First-principles data

| formula | system | functional | remark | result |
|---|---|---|---|---|
| near-interface Al_Zn in an a-Al2O3/a-InGaZn4O7 stack | 0.1 Å deep in a-InGaZn4O7, measured from interface 1 | DFT-HSE06 | one site in one model; shallow levels aren't counted | stable charge across the gap of amorphous InGaZn4O7 1 e |
| splitting of SiF3-OSiH3 (model cluster for SiO2) at its Si–O bond by the HF2⁻ anion together with the NH4⁺ cation in aqueous medium | associative route in 1 M pre-associated etchant with 3 extra explicit solvent waters | ωB97M-V/SMD//B3LYP-D4 | this method missed its lab check | electronic energy of the reactant complex relative to the separated reactants -34.7 kJ/mol; electronic energy of the first transition state relative to the separated reactants (Si-F forms and H transfer) -37.1 kJ/mol; electronic energy of the first intermediate relative to the separated reactants (adduct) -84.6 kJ/mol; electronic energy of the second transition state relative to the separated reactants (Si-F forms and 3 H transfers) -63.8 kJ/mol; electronic energy of the second intermediate relative to the separated reactants (adduct) -115.2 kJ/mol; electronic energy of the third transition state relative to the separated reactants (Si-O breaks) -85.5 kJ/mol |